First-principles data

NaCa2NiCl3 (P4/mmm) by r2SCANh -> mean atomic volume 24.9 Å³/atom
V5B6 (Cmmm) by DFT-r2SCAN -> mean atomic volume 8.6 Å³/atom
ZrFe6Sn6 (P6/mmm) by DFT-r2SCAN -> mean atomic volume 17.1 Å³/atom
Ag2Ga3As4 (P-4m2) by DFT-r2SCAN -> mean atomic volume 22.0 Å³/atom
Y5TaN6 (C2/m) by DFT-r2SCAN -> mean atomic volume 13.6 Å³/atom
RbIrO3 (P63/mmc) by DFT-r2SCAN -> mean atomic volume 15.3 Å³/atom
RhZn6GaSb8 (P1) by r2SCAN+rVV10 -> mean atomic volume 23.8 Å³/atom
La4Ti26N39 (P1) by DFT-r2SCAN -> mean atomic volume 12.4 Å³/atom